r²SCAN run on Tm3Pt4 [R-3] (remark: 4f moments left out) finished: net moment = 0.0 μB/atom
r2SCAN+rVV10 run on Ni2Te4I [R-3m] finished: net moment = 0.0 μB/atom
revTPSS run on La2Pt3Si [Pmc21] finished: net moment = 0.0 μB/atom
r²SCAN run on monoclinic hafnium oxide [P2_1/c] finished: net moment = 0.0 μB/atom